Simulation summary

compound & space group & functional & hyperbolic bandwidth [eV] & average interband contribution to Im(ε) in the 800–2500 nm range \\
\hline
MgRh3Zn4 & P4/mmm, #123 & r2SCAN meta-GGA & 0.00 & 27 \\
YPt2Al2 & P4/nmm, #129 & r2SCAN meta-GGA & 0.00 & 43 \\